First-principles data

Crystal  Space group  System  Functional  Remark  Result
BeZnSn2As4  I-4  Bi incorporated on the Sn sublattice (BiSn) (site 1 of 2), 1 in 10  DFT-PBEsol  -  net spin moment of the cell 0.925 μB; largest spin moment on one atom 0.070 μB
VPt3Se5Te3  P3m1  Sb incorporated on the Te sublattice (Sb_Te) (site 2 of 3), 1 in 9  HSE03  -  net spin moment of the cell 5.395 μB; largest spin moment on one atom 1.956 μB
Hg2Zn5S6Se  Cm  N incorporated on the S sublattice (NS) (site 1 of 6), 16.7% N  mBEEF  doubtful: the moment doesn't fit the electron count, so bands are partly filled on this k-mesh  net spin moment of the cell 0.641 μB; largest spin moment on one atom 0.201 μB
Li2B2S5  Cmcm  Bi incorporated on the S sublattice (BiS) (site 1 of 3), 1 in 30  DFT-PBEsol  -  net spin moment of the cell 1 μB; largest spin moment on one atom 0.159 μB
ordered ZnS0.25Se0.75  P-43m  neutral vacancy on the Zn sublattice (VZn), 32-atom cell  DFT-PBEsol  doubtful: the moment doesn't fit the electron count, so bands are partly filled on this k-mesh  net spin moment of the cell 0.888 μB; largest spin moment on one atom 0.098 μB
RuAgBi2O6  R3  neutral vacancy on the O sublattice (VO) (site 1 of 2), 30-atom cell  DFT-r2SCAN  -  net spin moment of the cell 7 μB; largest spin moment on one atom 1.593 μB
CsLi2BiBr6  R-3  Ti incorporated on the Bi sublattice (TiBi), 1 in 4  r²SCAN+rVV10  -  net spin moment of the cell 1 μB; largest spin moment on one atom 0.934 μB
Cs2AgVS4  Fddd  W incorporated on the vanadium sublattice (W_V), 1 in 4  DFT-r2SCAN  -  net spin moment of the cell 1.011 μB; largest spin moment on one atom 0.421 μB
GaAlS3  Cmc2_1  neutral vacancy on the Al sublattice (VAl), 30-atom cell  r²SCAN+D3(BJ)  -  net spin moment of the cell 2.996 μB; largest spin moment on one atom 0.493 μB
wadsleyite (magnesium orthosilicate)  Imma  Ti incorporated on the Mg sublattice (TiMg) (site 1 of 3), 1 in 8  LDA+U  -  net spin moment of the cell 2 μB; largest spin moment on one atom 1.654 μB
Na3LuCl6  R3  neutral vacancy on the Na sublattice (VNa) (site 2 of 3), 30-atom cell  TASK  -  net spin moment of the cell 1 μB; largest spin moment on one atom 0.142 μB
KCrC4H4O10  C2/m  neutral Cr interstitial, 40-atom cell  DFT-r2SCAN  -  net spin moment of the cell 8 μB; largest spin moment on one atom 3.468 μB
Sr2Rh3AgSb4  P-4m2  Ru incorporated on the Rh sublattice (RuRh) (4-fold site), 16.7% Ru  DFT-r2SCAN  doubtful  net spin moment of the cell 1.233 μB
davemaoite (calcium metasilicate)  Pm-3m  Au incorporated on the Ca sublattice (AuCa), 1 in 8  LMBJ  -  net spin moment of the cell 1 μB; largest spin moment on one atom 0.557 μB
Sr2CoCuP2  P-6m2  neutral vacancy on the Sr sublattice (VSr), 24-atom cell  DFT-HSE06  doubtful  net spin moment of the cell 7 μB
Co3Al3Si  R-3m  As incorporated on the Si sublattice (AsSi), 1 in 4  DFT-HSE06  doubtful  net spin moment of the cell 7.31 μB
Rb2PtH6  Fm-3m  neutral vacancy on the Rb sublattice (VRb), 36-atom cell  DFT-PBEsol  -  net spin moment of the cell 0.999 μB; largest spin moment on one atom 0.048 μB
InRhF6  C2/m  neutral vacancy on the F sublattice (VF) (site 2 of 2), 32-atom cell  r²SCAN+D3(BJ)  -  net spin moment of the cell 1 μB; largest spin moment on one atom 0.686 μB
InGa3Se3S  -  Zn incorporated on the Ga sublattice (ZnGa) (next to 1 In, 1 S and 2 Se) in a sheet, 1 in 12  DFT (LDA)  doubtful: the moment doesn't fit the electron count, so bands are partly filled on this k-mesh  net spin moment of the cell 0.501 μB; largest spin moment on one atom 0.046 μB
VBr2 (vanadium(II) bromide)  P-3m1  neutral vacancy on the Br sublattice (v_Br), 27-atom cell  rVV10  not the ground state  net spin moment of the cell 28 μB; largest spin moment on one atom 2.800 μB
SrSnO3  Imma  Ir substituting for Sr, 1 in 8  DFT-r2SCAN  -  net spin moment of the cell 3 μB
Na5MoNO4  Cmcm  Ge incorporated on the N sublattice (GeN), 1 in 4  r²SCAN+D3(BJ)-ATM  -  net spin moment of the cell 1 μB; largest spin moment on one atom 0.258 μB
SiO2  P1  Mg substituting for Si (site 2 of 4), 1 in 8  DFT-PBEsol  -  net spin moment of the cell 2 μB; largest spin moment on one atom 0.410 μB
stannite-type copper cadmium tin sulfide  -  Fe incorporated on the Cu sublattice (FeCu), 1 in 8  r²SCAN+rVV10  -  net spin moment of the cell 3.074 μB; largest spin moment on one atom 2.866 μB